Calculated properties

crystal	symmetry	system	functional	remark	result
Ge(100)-(2×1), with one OH and one H on each dimer, and every OH on the same side of the row	-	surface Ge atom (bonded to H and 2 Ge, and to N of the adsorbate; 1.7 Å below the adsorbate-free surface's top heavy atom) beside reacted NF3 (split into F2N (on Ge) and F (on Ge)), coverage 0.78 per nm²	r2SCAN on r2SCAN+rVV10 geometries	other products may be lower	Ge Bader charge (ground state) 0.72 e; net Bader charge of the core-ionized germanium atom, core-hole charge included 0.57 e
amorphous In2O3	-	O atom (bonded to 4 In at 2.13 to 2.28 Å) (the higher in coupling of 2 such), defect-free, melt-quenched sample 7	HSE06 on r2SCAN geometries	such values missed their lab check; a learned potential made the glass	oxygen-17 quadrupolar coupling C_Q 1.38 MHz
gaseous Bi(NH2)	-	name: amidobismuth	binary-encounter-Bethe (BEB) theory on G0W0 levels//ωB97X-D3(BJ)	not checked against measurements	total ionization cross section at an incident electron energy of 50 eV 8.32 Å²; total ionization cross section at an incident electron energy of 70 eV 8.23 Å²; total ionization cross section at an incident electron energy of 100 eV 7.59 Å²; total ionization cross section at an incident electron energy of 200 eV 5.61 Å²; total ionization cross section at an incident electron energy of 500 eV 3.13 Å²; total ionization cross section at an incident electron energy of 1000 eV 1.86 Å²
TiCpCl3 adsorbed on Al-terminated γ-TiAl(110) precovered with 6.6 H per nm²	-	lateral cell area: 1.37 nm²	rev-vdW-DF2	this method missed its lab check on clean surfaces; the layer rearranges into a lower form than its reference; it binds differently on the clean surface	adsorption energy difference from the bare surface (positive if weaker) -0.83 eV
(101)-oriented α-cristobalite SiO2 with a single-silanol surface concentration of 4.9 × 10¹⁴ cm⁻²	-	O atom (in CHMnO2; bonded to C; accepting an H bond from O) of the adsorbed product of the step O-Mn(EtCp)* + HCOOH → O-Mn(O2CH)* + EtCpH (earlier: Mn(EtCp)2 binds at O-H and loses EtCp as EtCpH), at a coverage of 0.61/nm²	r2SCAN+rVV10	the product may have lower forms	interatomic distance between bonded O and C atoms 1.24 Å; acceptor···H separation in the H bond accepted from O–H 1.47 Å; height h above the top non-H atom of the adsorbate-free slab 2.2 Å
2H-MoS2 (P63/mmc) with Nb on 3.12% of the Mo sites (5.8×10²⁰ cm⁻³)	-	bulk layered crystal, periodic array of neutral dopants, at the undoped r2SCAN+rVV10 lattice, no spin-orbit coupling	HSE06 on r2SCAN+rVV10 geometries	not checked against measurements	number of delocalised holes introduced per dopant 1; computed EC − EV of the undoped host 1.489 eV
hexagonal La2O3	-	point defect Co_La, M_tot = 5 μ_B at q = +1, M_tot = 4 μ_B at q = 0	DFT (r2SCAN)	from an extrapolated curve; such barriers missed their lab check, and real ones can be far lower	classical barrier for electron capture at charge state +1 (configuration-coordinate diagram) 1.67 eV
hydroxylated alpha-Al2O3(0001) (5.1 terminal and 5.1 bridging OH per nm²)	-	reaction O-H* + SiH(NMe2)3 → O-SiH(NMe2)2* + HNMe2 (first ligand exchange), lateral cell area of 1.37 nm²	rev-vdW-DF2//r2SCAN+rVV10	not checked against measurements	E_ads of the unreacted molecule (negative = bound) -0.89 eV; energy of the separated products relative to the separated reactants -1.04 eV; reaction energy for the lowest-energy site found, between separated reactants and separated products -1.13 eV; E(adsorbed products) − E(separated reactants), before desorption -1.37 eV; ΔE_des of the gaseous product 0.33 eV
initially bare Rh(111), after adsorbing 16.1 Br per nm²	-	removal of one surface atom as RhBr2(g), 0.75 nm² cell	RPBE//r2SCAN+rVV10	not checked against measurements; a rebuilt layer, which a real surface needn't reach; an upper bound; r2SCAN+rVV10's magnetism here may be an artefact	removal energy of the most easily removed site found, with surface species providing any ligands 1.54 eV
reactant complex of the gas-phase abstraction Ir(acac)3 + OH → Ir(CH3C(O)CHC(CH2)O)(acac)2 + H2O	-	doublet; acac: acetylacetonate	ωB97M-V//ωB97X-D3(BJ)	not checked against measurements	H(298 K) − ΣH(free reactants, 298 K) -40.0 kJ mol⁻¹
p(2×1)-O/W(110) (0.5 ML, threefold hollow)	-	C atom (in CH3; bonded to 3 H, and to 3 W of the surface) of the adsorbed product of the step InMe3 → InMe2* + Me*, at a coverage of 0.88/nm²	PBEsol ΔSCF on r2SCAN+rVV10 geometries	its lab check passed, but had no case like this; the product may have lower forms	C 1s binding energy (referenced to the Fermi level, calibrated to one measured line) 284.07 eV
PtAl2	Fm-3m, no. 225	point defect Ir_Al	RPBE on r2SCAN geometries	not checked against measurements	solution energy of Ir relative to bulk Ir and bulk Al 1.61 eV